Computed values

As4GaK4LiMg2 (I-42m) was studied in r²SCAN+rVV10, where its bulk modulus B equals 30 GPa.
Within r²SCAN, KB4CN3 (Pmm2) is found to have a mean atomic volume of 13.4 A^3/atom.
In2O7SrTa2 (I4/mmm) was studied in r²SCAN+rVV10, where its mean atomic volume equals 16.8 A^3/atom.
The (211) surface of Hf3Al (Pm-3m) was studied in r²SCAN, where its surface energy equals 2.11 J/m².
LuScAl19B42 (Pm) was studied in r²SCAN, where its mass density equals 3.61 g cm⁻³, its cohesive energy of the solid equals 5.46 eV/atom and its D(EF) equals 0.134 per eV per atom.
Within RPBE, the (0001) surface of LiNi5Sn3 (P3m1) is found to have an E_ads(O) from RPBE of 0.89 eV, a DFT-RPBE CO adsorption energy of -1.16 eV and a DFT-RPBE adsorption energy of atomic oxygen minus that of CO of 2.05 eV.
Mo3O8Sn2 (R3m) was studied in the study of doping limits (r²SCAN+rVV10, against HSE06's band edges), where its lowest Fermi level attainable by p-type doping, referenced to the VBM equals 0.39 eV and its n-type doping limit below the conduction band minimum equals -0.24 eV.
Within HSE06, Gd2IrO6 (P2/c) is found to have a calculated lowest direct bandgap of 1.97 eV.
Within r²SCAN, Be17Nb2 (C2/m) is found to have a shear modulus G of 147 GPa and a Young's modulus of elasticity of 327 GPa. Experimentally, Be17Nb2 (hR19, R-3m) has a Young's modulus of 320 GPa. Experimentally, Be17Nb2 (hR19, R-3m) has a shear modulus of 143 GPa.
CNb2SeTe (P3m1) (treated as non-magnetic) was studied in r²SCAN+rVV10, where its E_form equals -0.76 eV/atom.
Al3BaCu8 (I41/amd) was studied in a learned potential, on a structure that the potential relaxed and DFT didn't, where its mean atomic volume of the structure optimised with a machine-learned potential and not with DFT equals 15.21 A^3/atom, its energy of formation ΔEf from a machine-learned interatomic potential at the geometry optimized with that potential rather than DFT equals -0.098 eV/atom and its MLP-predicted formation energy with respect to competing phases for a structure relaxed by the MLP only, without DFT equals 90 meV per atom.
Within r²SCAN, the (110) surface of La3GaO (Pm-3m) is found to have a vacuum work function of 2.41 eV.
As4MgSi2Zn (I-4) was studied in HSE06, where its Nv*K* for holes (HSE06) equals 0.9, its minimum effective mass of holes over all directions at the HSE06 level equals 0.28 m0, its maximum effective mass of holes over all directions with the HSE06 hybrid functional equals 0.48 m0, its minimum vertical separation between the two highest valence bands near the VBM (HSE06) equals 0.09 eV, its assured hole complexity factor calculated with the HSE06 hybrid functional equals 0.9 and its assured DOS mass md* for holes from HSE06 equals 0.36 m0.
Within a search for surface states (r²SCAN), Ca3CdMgO5 (Cm) is found to have a calculated energy depth to which empty surface states extend into the bandgap of 0.37 eV, a calculated in-gap extent of occupied surface states above the bulk VBM of 0.18 eV and a calculated combined extension of occupied and unoccupied surface states into the gap of 0.55 eV.
dihafnium nitride (01-12) (P-3m1) was studied in r²SCAN, where its surface energy equals 2.22 J/m².
Within r²SCAN, Co2Ge4OsTe2 (Pbca) is found to have a mass density of 8.59 g cm⁻³ and a cohesive energy of the solid of 4.22 eV/atom.
AgBa7Cu8O48Si16 (P1) was studied in HSE06, where its E_form equals -2.49 eV/atom.
CuLu6Pt7 (R-3) was studied in MS2, where its E_form equals -1.05 eV/atom.
Within r²SCAN, AlB12C6N10 (Amm2) is found to have a bulk modulus B of 120 GPa.
Within r²SCAN, O11Sb3Tl3 (01-12) (R-3) (remark: may be polar) is found to have a surface energy of 0.81 J/m².
Within r²SCAN+U, GdO5SiTi (P-1) is found to have a shear modulus G of 72 GPa and a Young's modulus of elasticity of 185 GPa.
Within r²SCAN, Bi2O5S (P1) is found to have a mean atomic volume of 14.5 A^3/atom.
The V_S⁰ defect in Ba2S3Sc (C2/m) (at the S-rich extreme) was studied in r²SCAN+rVV10, where its defect formation energy equals 4.94 eV.
F12KNa3O4Sn4 (Pmc21) was studied in r²SCAN, where its EST (hole) equals 1.52 eV and its energy of the self-trapped hole level above the valence band maximum equals 3.25 eV.